We ran HSE06 on N at the O position next to H in an interstitial position in corundum (Al2O3) (charge -1, spin 1/2, about C1 symmetry, nucleus: Al with 6 O at 1.88 to 1.97 Å and 1 H at 1.93 Å, 1.93 Å from the atom with the most spin) (remark: this charge is never the stable one; the isotropic part lacks core polarization) and found that its ²⁷Al Fermi contact coupling A_iso is -26.1 MHz and its axial part b of the aluminum-27 hyperfine interaction (A∥ = A_iso + 2b) is 3.34 MHz.
When an aluminum–nitrogen divacancy in 2H-AlN (charge +1, spin 1/2, about C1 symmetry, nucleus: Al with 4 N at 1.86 to 1.89 Å, 1.86 Å from the atom with the most spin) is calculated with HSE06 (remark: the isotropic part lacks core polarization), the ²⁷Al Fermi contact coupling A_iso is -29.1 MHz and the axial part b of the aluminum-27 hyperfine interaction (A∥ = A_iso + 2b) is 1.44 MHz.